Simulation summary

r2SCAN+rVV10 gives a tetragonal AuI(001)/cubic GaAs(110) junction a W_sep of 0.19 J/m2, a shortest interatomic distance across the interface of 3.56 angstrom and an interfacial dipole of -0.06 eV.

HSE06+SOC gives the interface of GaAs₁₋ₓSbₓ (x = 0.625) with Ge₁₋ₓSnₓ (x = 0.03125) on a (110) GaAs₀.₆₈₇₅Sb₀.₃₁₂₅ substrate a valence band offset ΔEv (positive if lower in Ge₀.₉₆₈₇₅Sn₀.₀₃₁₂₅) of -0.059 eV, a calculated band gap Eg of GaAs₀.₃₇₅Sb₀.₆₂₅ of 0.701 eV and a calculated band gap Eg of Ge₀.₉₆₈₇₅Sn₀.₀₃₁₂₅ of 0.137 eV.

HSE06 hybrid DFT gives Sb in place of Si at the interface of ZrSi2(010) on Si(001) (1.69×10¹⁴ per cm²) (remark: an idealized interface; the same calculation in r2SCAN failed its lab check) an electron Schottky barrier height shift, doped minus undoped of -0.04 eV.

r2SCAN meta-GGA gives ErSi on CdSe(000-1) an interface energy of -1.18 J/m2.

a dielectric-dependent hybrid+SOC predicts that the interface of KTaO₃ with YGaₓIn₁₋ₓO₃ (x = 0.5) on a (001) YGa₀.₅In₀.₅O₃ substrate (remark: this method failed a lab check: barrier for electrons) has a conduction band offset ΔEc (positive if lower in KTaO₃) of 1.690 eV.

r2SCAN+rVV10 gives a hexagonal YB₂(112̄0)/monoclinic La₂Si₂O₇(011) junction (remark: this method failed a lab check: work of separation) a W_sep of 1.68 J/m2.

r2SCAN+rVV10 gives a fcc Ni(110)/half-Heusler TmNiSb(110) junction a shortest interatomic distance across the interface of 2.44 angstrom and an interfacial dipole of 0.59 eV.

r2SCAN with HSE06 band edges predicts that AuSn on top of 6H-SiC(0001) (remark: this method failed its lab check) has a Schottky barrier height for electrons of 1.25 eV and a Schottky barrier height for holes of 1.66 eV.

r2SCAN+rVV10 gives Pm-3m ThTe(110) on R3m InGaZnO4(11-20) a shortest interatomic distance across the interface of 1.98 angstrom and an interfacial dipole of -1.34 eV.

r2SCAN+rVV10 with HSE06 band edges gives Fm-3m K2Se(110) on F-43m BP(110) a valence band offset ΔEv (positive if lower in BP) of -1.28 eV and a conduction band offset ΔEc (positive if lower in BP) of -0.27 eV.

r2SCAN+rVV10 predicts that a cubic Ti₂C(100)/hexagonal LaSeF(101̄0) junction has a shortest interatomic distance across the interface of 2.05 angstrom and an interfacial dipole of 1.24 eV.

r2SCAN with HSE06 band edges predicts that NbB2 on 3C-SiC(110) (remark: this method failed its lab check) has a Schottky barrier height for electrons of 0.80 eV and a Schottky barrier height for holes of 1.42 eV.